Computed values

## Hg (R-3m), r2SCAN structure
HSE06 + Boltzmann transport with a constant relaxation time results
remark: the same calculation in r2SCAN missed its lab check on Hall coefficients for a constant mean free path; the lattice has imaginary phonons at 295 K in one or more functionals
ordinary Hall coefficient for B ∥ a and ω_cτ ≪ 1 at 295 K (R_H < 0 for electrons): -0.730 ×10⁻¹⁰ m³/C
weak-field ordinary Hall constant at 295 K for a c-axis field (positive if hole-like): -0.528 ×10⁻¹⁰ m³/C
direction-averaged ordinary low-field Hall coefficient R_H at 295 K (negative for electrons): -0.663 ×10⁻¹⁰ m³/C

## a-HfO2 slab with 6.7 surface OH per nm², reaction O-H* + Hf(NMe2)4 → O-Hf(NMe2)3* + HNMe2 (Hf(NMe2)4 = tetrakis(dimethylamido)hafnium) at a full inhibitor layer of 1,2,4-triazole (bound by triazole + OH* → C2H2N3* + H2O; 4.2 per nm²), 1.19 nm² cell
ωB97M-V//r²SCAN+rVV10 results
remark: not checked against measurements; one patch of a glass that a learned potential made
transition-state energy referenced to the reactants at infinite separation: -0.06 eV
activation barrier from the adsorbed state: 1.40 eV
E_TS(inhibited) − E_TS(uninhibited), each at its best site: 2.07 eV

## 4H-silicon carbide, O–P complex (O_i–P_Si), 4H polytype, charge -1, on the Si site with 4 C at 1.88 to 1.89 Å, atom: C with 3 Si at 1.86 to 1.98 Å, 1 P at 1.88 Å and 1 O at 2.28 Å, 1.9 Å from the defect
DFT-r2SCAN results
ground-state Bader charge of C: -2.36 e
change in C Bader charge relative to the perfect crystal: 0.37 e

## Si–O bond cleavage in Si(OH)3-OAl(OH)2(H2O) (aluminum silicate cluster model) by HF in aqueous solution, 3 further explicit waters, etchant at 1 mol/L, associative path
LC-ωPBE-D3(BJ)/SMD//B3LYP-D4 results
remark: this method missed its lab check; the change with temperature is unreliable; the metal has fewer neighbors than in many solids, so may react far more easily than its film; the metal may hold too few waters; forms with a further bridge, which can be much lower, were left out
log10 of the Eyring rate constant per bond (s⁻¹) at 80 °C and 1 M etchant: 3.3

## methylated amorphous SiO2 with 2.8 × 10¹⁴ Si-CH3/cm² and 1.4 × 10¹⁴ OH/cm² (SiOCH model), tricarbonyl(trimethylenemethane)ruthenium adsorbed on a full inhibitor layer of (dimethylamino)trimethylsilane (bound by SiMe3(NMe2) + H* → SiC3H9* + C2H7N; 0.7 per nm²), 1.45 nm² cell
r²SCAN+rVV10 results
remark: one patch of a glass that a learned potential made; the slab may have a lower form
minimum H(molecule)–Si(surface) distance: 2.92 angstrom
Ru height of the precursor above the pristine layer's top heavy atom: -0.1 angstrom
adsorbate net charge from Bader analysis: -0.01 e

## reaction of adsorbed H2O with adsorbed F to give adsorbed HF and adsorbed OH on Mo(110) pre-covered with 10.7 F atoms per nm², 1.12 nm² cell
harmonic transition-state theory on r²SCAN+rVV10//rev-vdW-DF2 results
remark: the same calculation in rev-vdW-DF2 missed its lab check on clean surfaces' barriers; the layer rearranges into a higher form than its reference, and a lower one may exist; the layer has a lower arrangement that the search missed
log10 of the forward rate constant in s⁻¹ at 200 °C, per site at unit coverages: 5.9
log10 of the forward rate constant in s⁻¹ at 300 °C, per site at unit coverages: 7.5
log10 of the forward rate constant in s⁻¹ at 400 °C, per site at unit coverages: 8.6

## MoAl4 (Cm, No. 8)
rev-vdW-DF2 results
highest phonon wavenumber, LO-TO splitting not included: 421 cm^-1
ZPE: 0.045 eV/atom
molar vibrational entropy at 298 K (per mole of formula units): 122.7 J/(mol K)

## the reaction SiCl2CH2CHCH2* → CH2CHCH2* + SiCl2* on Si-terminated NiSi2(111)
harmonic transition-state theory on RPBE//rev-vdW-DF2 results
decadic logarithm of the forward rate coefficient in s⁻¹ at 200 °C: 0.9
decadic logarithm of the forward rate coefficient in s⁻¹ at 300 °C: 3.2
decadic logarithm of the forward rate coefficient in s⁻¹ at 400 °C: 4.8
log₁₀(k_−1/s⁻¹), reverse step, per site with θ = 1 for each reacting adsorbate, T = 300 °C: 6.3

## amorphous In-Ga-Zn oxide (In:Ga:Zn = 3:1:2), In atom (bonded to 6 O; 3.86 Å from the defect) at interstitial H (charge +1; as a hydroxyl; nearest metals Zn at 2.2 Å, Ga at 2.5 Å, In at 2.6 Å, In at 2.9 Å and In at 2.9 Å)
DFT-r2SCAN results
remark: such values missed their lab check, which had only other elements; a learned potential made the glass
¹¹⁵In NMR quadrupolar coupling parameter C_Q: -182 MHz
quadrupolar asymmetry: 0.80

## HfF4(100) with one added HfF4 unit, reaction Hf(NH3)* + 4 F* → HfF4(NH3)(g) at the added Hf atom (originally bonded to 6 F), 1.52 nm² cell
RPBE//r²SCAN+rVV10 results
remark: not checked against measurements
energy change on desorption of the etch product: -0.14 eV

## Hf0.5Zr0.5O2 (polar orthorhombic Pca2₁) doped with Sc on 12.5% of the cation sublattice and charge-balanced by vacancies on 3.12% of O sites, (001) film at +2% biaxial strain, one quasi-random Hf14Zr14Sc4O62 cell, single domain, axis 1 the long one and 3 along the polarization as counted from fluorite
DFT (LDA) results
remark: not checked against measurements
piezoelectric constant e33: -1.40 C/m2
piezoelectric constant e31: -0.51 C/m2
piezoelectric constant e32: -1.18 C/m2
piezoelectric constant e15: -0.10 C/m2
piezoelectric constant e24: 0.66 C/m2

## polar dissociation of an isolated GeFCl3 molecule to GeCl3⁺ and F⁻ by electron impact
ωB97M-V//ωB97X-D3(BJ) results
remark: not checked against measurements
0 K thermochemical threshold energy: 10.22 eV